Simulation summary

Compound & Theory & Calculated bandgap energy [eV] & measured \\
\hline
monoclinic Nb$_{6}$C$_{5}$ & HISS+SOC & 0.0 & Nb6C5 (phase not stated): band gap = 0 eV (a metal, no gap) \\